First-principles data

Hf(NEtMe)4 adsorbed on amorphous SiO2 with 4.1 Si-CH3 per nm², coverage 0.69 per nm², intact
functional: HSE06-D3//r²SCAN+rVV10
remark: not checked against measurements; one small patch, and a learned potential made the glass
energy of adsorption, negative when adsorption is favorable: -1.07 eV